Crystal  Case  Method  Remark  Result
amorphous SiO2 covered with Si-CH3 at 4.1 per 100 Å²  one impact of a neutral 25 eV Ar atom, incident along the normal, on a line that passes 0.98 Å from H 1.2 Å above the top and 1.54 Å from H 1.4 Å above the top, slab at 0 K, depths below the host's highest atom, negative above it  r2SCAN molecular dynamics  the total energy wasn't well conserved; one trajectory, not a mean; a learned potential made the glass  Ek(projectile) at t = 1.2 fs 25.00 eV; Ek(projectile) at t = 7.1 fs 24.78 eV; Ek(projectile) at t = 13.1 fs 23.31 eV; Ek(projectile) at t = 19.4 fs 19.35 eV; Ek(projectile) at t = 26.3 fs 14.64 eV; Ek(projectile) at t = 34.9 fs 10.04 eV
clean Si(100) surface with the p(2×2) buckled-dimer reconstruction  one impact of a neutral 50 eV Xe atom, incident along the normal, on a line that passes 1.79 Å from Si at the top and 0.84 Å from Si 1.4 Å below the top, slab at 0 K, depths below the host's highest atom, negative above it  r2SCAN molecular dynamics  one trajectory, not a mean  Ek(projectile) at t = 1.3 fs 50.01 eV; Ek(projectile) at t = 8.9 fs 49.92 eV; Ek(projectile) at t = 16.5 fs 49.53 eV; Ek(projectile) at t = 24.1 fs 48.31 eV; Ek(projectile) at t = 31.9 fs 45.44 eV; Ek(projectile) at t = 40.1 fs 40.09 eV
Mo(110), with half a layer of O in threefold hollows (2×1)  one impact of a neutral 25 eV Kr atom, incident along the normal, aimed at a point 0.1 Å from the highest Mo atom, on a line that passes 1.77 Å from O 1.1 Å above the top and 1.78 Å from O 1.1 Å above the top, slab at 0 K, depths below the host's highest atom, negative above it  r2SCAN molecular dynamics  one trajectory, not a mean  Ek(projectile) at t = 1.3 fs 25.04 eV; Ek(projectile) at t = 9.8 fs 24.97 eV; Ek(projectile) at t = 18.4 fs 24.31 eV; Ek(projectile) at t = 27.3 fs 21.59 eV; Ek(projectile) at t = 37.4 fs 10.30 eV; Ek(projectile) at t = 40 fs 6.10 eV
fluorinated (-111) surface of monoclinic HfO2 with 18.3 fluorine atoms per square nanometer  one impact of a neutral 50 eV Ar atom, incident along the normal, aimed at a point 0.1 Å from the highest Hf atom, on a line that passes 0.54 Å from F 1.8 Å above the top and 0.10 Å from Hf at the top, slab at 0 K, at the moment of the greatest force on the projectile  r2SCAN molecular dynamics  the total energy wasn't well conserved; one trajectory, not a mean  instantaneous projectile kinetic energy 23.25 eV